* cubic Y2O3 in Ia-3, Ir on Y's site, on the 8a site with 6 O neighbours at a mean 2.28 Å: hybrid DFT (HSE06) nearest-neighbor Ir-O distance (charge state -1) 2.18 Å, off-centre displacement of the Ir atom at charge -1 0.00 Å, nearest-neighbor Ir-O distance (charge state -2) 2.17 Å, off-centre displacement of the Ir atom at charge -2 0.17 Å